DFT results

C4H8CdCl2N8 (P21/c)
functional: r²SCAN+rVV10
elastic constant C44: 15.6 GPa
elastic constant C55: 14.1 GPa
elastic constant C66: 6.7 GPa
elastic constant C15: -6.0 GPa
elastic constant C25: -3.3 GPa
elastic constant C35: -18.6 GPa